We ran r2SCAN+rVV10, for its lowest face on C2Cl6 (C2/m) and found that its surface energy is 0.09 J m⁻² and its surface IP is 7.61 eV.

When iron(III) oxide bromide (Pmmn) is calculated with r2SCAN+rVV10, for its lowest face, the surface energy is 0.13 J m⁻² and the surface IP is 6.91 eV.

When Ta2NbB3S2 (P3m1) is calculated with r2SCAN+rVV10, for its lowest face, the surface energy is 0.20 J m⁻² and the workfunction ϕ is 5.72 eV.

We ran r2SCAN, for its lowest face on ordered Na0.5Li2.5BN2 (P-1) and found that its surface energy is 0.55 J m⁻² and its surface IP is 3.43 eV.